Simulation summary

We ran DFT-r2SCAN on Ni<sub>4</sub>CBi<sub>2</sub> (I4/mmm, tetragonal) and found that its field gradient Vzz (C) is -0.22 ×10²¹ V/m², its field gradient's asymmetry (C) is 0.00, its field gradient Vzz (Bi) is 14.0 ×10²¹ V/m², its field gradient's asymmetry (Bi) is 0.00, its quadrupole coupling size (Bi) is 143 MHz and its highest NQR line (Bi) is 23.8 MHz.
We ran r2SCAN+rVV10 on RbCu<sub>2</sub>(CN)<sub>3</sub>·H<sub>2</sub>O (P2<sub>1</sub>/c, monoclinic) and found that its field gradient Vzz (Rb) is 2.81 ×10²¹ V/m², its field gradient's asymmetry (Rb) is 0.81, its quadrupole coupling size (Rb) is 9.08 MHz, its highest NQR line (Rb) is 5.01 MHz, its field gradient Vzz (O) is -15.2 ×10²¹ V/m² and its field gradient's asymmetry (O) is 0.78.
We ran r2SCAN+rVV10 on C4H8ErNO8 (P21) and found that its field gradient Vzz (N) is 1.07 ×10²¹ V/m², its field gradient's asymmetry (N) is 0.23, its quadrupole coupling size (N) is 0.530 MHz and its highest NQR line (N) is 0.428 MHz.
When manganese tin molybdenum oxide (MnSnMoO<sub>6</sub>) (P4<sub>2</sub>nm, tetragonal) is calculated with r2SCAN+U, the field gradient Vzz (Mo) is -4.34 ×10²¹ V/m², the field gradient's asymmetry (Mo) is 0.66, the quadrupole coupling size (Mo) is 2.31 MHz and the highest NQR line (Mo) is 0.647 MHz.
We ran DFT-r2SCAN on AcRhTeO<sub>6</sub> (P312, trigonal) and found that its field gradient Vzz (O) is -10.2 ×10²¹ V/m², its field gradient's asymmetry (O) is 0.85, its quadrupole coupling size (O) is 6.34 MHz and its highest NQR line (O) is 1.72 MHz.
When CaYRhGe2 (C2/m) is calculated with DFT-r2SCAN, the field gradient Vzz (Rh) is 5.30 ×10²¹ V/m² and the field gradient's asymmetry (Rh) is 0.35.
When NbFeNi<sub>14</sub> intermetallic (P4/mmm, tetragonal) is calculated with DFT-r2SCAN, the field gradient Vzz (Nb) is -2.09 ×10²¹ V/m², the field gradient's asymmetry (Nb) is 0.00, the quadrupole coupling size (Nb) is 16.1 MHz, the highest NQR line (Nb) is 2.69 MHz, the field gradient Vzz (Fe) is -0.72 ×10²¹ V/m² and the field gradient's asymmetry (Fe) is 0.00.
We ran r2SCAN+rVV10 on CsTlHfBr6 (P-31c) and found that its field gradient Vzz (Cs) is 3.04 ×10²¹ V/m², its field gradient's asymmetry (Cs) is 0.00, its quadrupole coupling size (Cs) is 0.252 MHz, its highest NQR line (Cs) is 0.054 MHz, its field gradient Vzz (Tl) is 5.86 ×10²¹ V/m² and its field gradient's asymmetry (Tl) is 0.00.
When Sr<sub>2</sub>AgIn<sub>7</sub> intermetallic (P-4m2, tetragonal) is calculated with DFT-r2SCAN, the field gradient Vzz (Sr) is 1.85 ×10²¹ V/m², the field gradient's asymmetry (Sr) is 0.92, the quadrupole coupling size (Sr) is 13.6 MHz, the highest NQR line (Sr) is 2.11 MHz, the field gradient Vzz (Ag) is -4.58 ×10²¹ V/m² and the field gradient's asymmetry (Ag) is 0.00.
We ran DFT-r2SCAN on SrGa<sub>2</sub>Al<sub>2</sub> intermetallic (P4/nmm, tetragonal) and found that its field gradient Vzz (Sr) is 1.77 ×10²¹ V/m², its field gradient's asymmetry (Sr) is 0.00, its quadrupole coupling size (Sr) is 13.0 MHz and its highest NQR line (Sr) is 2.17 MHz.
When CsCN<sub>3</sub>O<sub>6</sub> (P2<sub>1</sub>/c, monoclinic) is calculated with DFT-r2SCAN, the field gradient Vzz (Cs) is 3.04 ×10²¹ V/m², the field gradient's asymmetry (Cs) is 0.42, the quadrupole coupling size (Cs) is 0.252 MHz, the highest NQR line (Cs) is 0.053 MHz, the field gradient Vzz (C) is -5.91 ×10²¹ V/m² and the field gradient's asymmetry (C) is 0.07.
When strontium rhodium copper germanide (Sr<sub>2</sub>RhCu<sub>3</sub>Ge<sub>4</sub>) (P-4m2, tetragonal) is calculated with DFT-r2SCAN, the field gradient Vzz (Sr) is -0.82 ×10²¹ V/m², the field gradient's asymmetry (Sr) is 0.15, the quadrupole coupling size (Sr) is 6.03 MHz and the highest NQR line (Sr) is 1.00 MHz.
We ran DFT-r2SCAN on ScPt<sub>2</sub>Au intermetallic (I-4m2, tetragonal) and found that its field gradient Vzz (Sc) is -0.86 ×10²¹ V/m², its field gradient's asymmetry (Sc) is 0.00, its quadrupole coupling size (Sc) is 4.59 MHz and its highest NQR line (Sc) is 0.985 MHz.
When Fr<sub>3</sub>Rb(TeO<sub>3</sub>)<sub>2</sub> (P-3m1, trigonal) is calculated with r2SCAN+rVV10, the field gradient Vzz (O) is 10.6 ×10²¹ V/m², the field gradient's asymmetry (O) is 0.15, the quadrupole coupling size (O) is 6.56 MHz and the highest NQR line (O) is 1.96 MHz.
When Fe<sub>5</sub>Rh<sub>6</sub>Cu intermetallic (Cmmm, orthorhombic) is calculated with DFT-r2SCAN, the field gradient Vzz (Cu) is 0.31 ×10²¹ V/m², the field gradient's asymmetry (Cu) is 0.40, the quadrupole coupling size (Cu) is 1.65 MHz and the highest NQR line (Cu) is 0.846 MHz.
When cesium potassium copper oxide (Cs<sub>2</sub>K<sub>4</sub>Cu<sub>2</sub>O<sub>5</sub>) (C2, monoclinic) is calculated with r2SCAN+U, the field gradient Vzz (Cs) is -10.4 ×10²¹ V/m², the field gradient's asymmetry (Cs) is 0.94, the quadrupole coupling size (Cs) is 0.865 MHz, the highest NQR line (Cs) is 0.168 MHz, the field gradient Vzz (Cu) is 3.12 ×10²¹ V/m² and the field gradient's asymmetry (Cu) is 0.44.